lanthanum molybdenum oxide (La6MoO12) (space group No. 148) was studied in r²SCAN, of the electrons alone, at long wavelengths, where its birefringence equals 0.071 and its refractive index equals 2.140. Within r²SCAN, of the electrons alone, at long wavelengths, barium monouranate (BaUO4) (space group No. 57) is found to have a birefringence of 0.131 and a refractive index of 2.095.